Simulation summary

(101) surface of α-cristobalite SiO$_{2}$ with 4.9 Q³ silanols per nm², reaction La-O-H* + SiH3(NiPr2) → La-O-SiH3* + HNiPr2 (next cycle's ligand exchange; following O-H* + LaCp3 → O-La(C5H5)2* + CpH and then O-La(C5H5)2* + H2O → O-La(C5H5)(OH)* + CpH and then O-La(C5H5)(OH)* + H2O → O-La(OH)2* + CpH; the grafted La is bonded to two O and two OH of the surface), calculated in a cell of 1.63 square nanometers; RPBE//r2SCAN+rVV10 (remark: not checked against measurements; the reference surface relaxed to a lower form; the starting fragment isn't quite the equation's); ΔE$_{ads}$ of the pre-reaction complex (negative when bound): 0.08 eV; net energy change from isolated reactants to isolated products: -0.64 eV; reaction energy at the best site found, after byproduct desorption and relative to the separated reactants: -0.63 eV; pre-desorption reaction energy E$_{rxn}$ (vs. separated reactants): -0.25 eV; energy cost of releasing the product molecule from the surface into the gas phase: -0.40 eV